Calculated properties

Crystal; Case; Method; Remark; Lower limit of log10 of the uptake rate on hydroxylated Si over that on SiOCH (150 °C); Upper limit of log10 of the uptake rate on hydroxylated Si over that on SiOCH (150 °C)
Si(100)-(2×1), with one OH and one H on each dimer, and every OH on the same side of the row versus methylated amorphous SiO2 (a model of SiOCH), with 2.8 Si-CH3 and 1.4 OH per nm²; "initial uptake of bis(ethylcyclopentadienyl)ruthenium after the inhibitor (dimethylamino)trimethylsilane (100 Pa; a layer with a one-molecule gap in each cell wherever it stays, which leaves SiOCH with none), precursor at 10 Pa"; transition-state theory on HSE06-D3(BJ)//r2SCAN+rVV10 (no better than guessing on published processes); "r2SCAN+rVV10 missed its lab check on sticking probabilities; first steps on ideal surfaces, not a film's selectivity; one patch of a glass that a learned potential made; the limits are for a further step that takes 1 s or no time; the slab may have a lower form; this approach missed its lab check on selectivity; uptake on SiOCH may be too high"; -20.1; -16.8